- orthorhombic intermetallic Nb5Pb3 in Cmmm: HSE volume 20.0 Å³/atom
- orthorhombic intermetallic Fe3CoNi in Cmcm: GGA-PBEsol bulk modulus 200 GPa
- monoclinic Ag2HgSiSTe3 in Cm: PET-OMAD-S (machine-learned potential) minimum optical phonon frequency ω_min at the Γ point (imaginary modes negative) 22.87 cm-1
- tetragonal silver gallium aluminum selenide (AgGa4AlSe8) in P-42m: r2SCAN+SOC conduction-band effective mass 0.17 m_e
- hexagonal zirconium tantalum aluminum carbide (ZrTaAlC) in P63mc: PET-OMat-S (machine-learned potential) bulk modulus 148 GPa
- tetragonal intermetallic SrMg2InZn in I4mm: DFT-LDA near-Fermi-level density of states (DOS, window half-width ≈ 0.2 eV) 0.609 states/eV per atom
- orthorhombic CdZn4SeTe4 in Imm2: DFT-LDA bulk modulus 56 GPa
- hexagonal intermetallic CaYPd4In2 in P-6m2: HSE near-Fermi-level density of states (DOS, window half-width ≈ 0.2 eV) 0.474 states/eV per atom
- hexagonal Cs2Ag2SeTe in P-6m2: GGA-PBEsol C44 12.43 GPa, VRH Poisson's ratio 0.276, longitudinal wave velocity of the polycrystalline aggregate 2.942 km s⁻¹, aggregate shear-wave velocity V_S 1.637 km s⁻¹, θ_D from elastic constants 168.1 K
- orthorhombic GaAlAsN in Pmc21: PET-OMAD-S (machine-learned potential) θ_D from elastic constants 457.0 K
- monoclinic intermetallic NbMo3Al4 in Pm: r²SCAN volume 15.5 Å³/atom
- Al2In2PAsSb2 in Fmm2, +2% uniaxial strain along [100]: GGA-PBEsol (remark: without LO-TO splitting) top zone-centre optical mode 349 cm-1
- monoclinic indium titanium chloride (In2TiCl6) in C2/m: r2SCAN+rVV10 mass density 3.466 g cm⁻³, average nearest-neighbour interatomic distance 2.474 Å, cell parameter a 7.847 Å, lattice parameter b 9.074 Å, ∠(a, c) of the conventional cell 104.0 degrees, first-shell ⟨d⟩ at the Cl site 2.346 Å
- tetragonal calcium magnesium sulfide (CaMgS2) in P4/mmm: PET-MAD-S 1.6 (machine-learned potential) bulk modulus 68 GPa
- tetragonal Cd2SnSiP4 in I-4, biaxial ε_∥ = -1.2%, (110) plane: r²SCAN volume 23.0 Å³/atom
- cubic barium strontium gold phosphide (BaSrAuP) in F-43m: GGA-PBEsol computed band-gap energy 0.53 eV
- rhombohedral palladium nickel oxide (PdNiO2) in R-3m, biaxial ε_∥ = -0.5%, (0001) plane: HSE volume 10.4 Å³/atom
- hexagonal magnesium zinc oxide (MgZnO2) in P-6m2, uniaxial strain ε = +2.4% along [1-100]: PET-MAD-S 1.6 (machine-learned potential) energy difference ΔE with respect to the unstrained lattice 1.883 meV atom⁻¹, longitudinal stress in uniaxial tension (+) or compression (−) 2.446 GPa
- TaMo3Ru4Au4 in Imm2: vdW-DF-C09 computed band-gap energy 0.00 eV
- HfSnS4 in I-4: GGA-PBEsol minimum optical phonon frequency ω_min at the Γ point (imaginary modes negative) 62.39 cm-1, mean high-frequency relative permittivity 5.765, directionally averaged long-wavelength refractive index 2.401
- orthorhombic MgZn3Se3Te in Amm2, biaxial ε_∥ = -3%, (001) plane: r²SCAN first-shell Mg bond distance (max.) 2.578 Å, out-of-plane strain normal to (001) 3.502 %
- MgCd4S5 in R3m: rev-vdW-DF2 (remark: doubtful: it includes the strain energy of another functional's geometry) ΔH_f -0.87 eV atom⁻¹
- orthorhombic intermetallic MgZrCo in Cmcm: EAM (force field) (remark: doubtful: it relaxed to a cell whose proportions differ from the given one's by over 8%) volume 17.9 Å³/atom
- hexagonal intermetallic LaPd2Al in P63/mmc: GGA-PBEsol C33 116.1 GPa, C44 30.10 GPa, VRH Poisson's ratio 0.333, longitudinal wave velocity of the polycrystalline aggregate 4.255 km s⁻¹, aggregate shear-wave velocity V_S 2.129 km s⁻¹, θ_D from elastic constants 261.4 K
- tetragonal lithium tantalum nitride (LiTaN2) in I-42d, using the LiVN2 cell parameters: r²SCAN computed lowest direct bandgap 2.919 eV
- monoclinic K2NaH2F in Cm, biaxial ε_∥ = -1.2%, (001) plane: DD-RSH-CAM computed lowest direct bandgap 6.840 eV
- rhombohedral CdInSbTe in R3m: PET-OMat-S (machine-learned potential) minimum optical phonon frequency ω_min at the Γ point (imaginary modes negative) 26.76 cm-1
- trigonal tin germanide (SnGe) in P-3m1, under 1 GPa pressure: HSE computed band-gap energy 0.00 eV
- cubic lithium zirconium iridium germanide (LiZrIrGe) in F-43m: vdW-DF-cx ΔH_f -0.75 eV atom⁻¹
- cubic CaTeF6 in Fm-3m: SevenNet-0 (machine-learned potential) bulk modulus 58 GPa
- monoclinic Zn2Ga2Sn2Bi5Sb in C2: GGA-PBEsol bulk modulus 42 GPa
- monoclinic BeCd3Te3S in Cm: PET-OMat-S (machine-learned potential) bulk modulus 43 GPa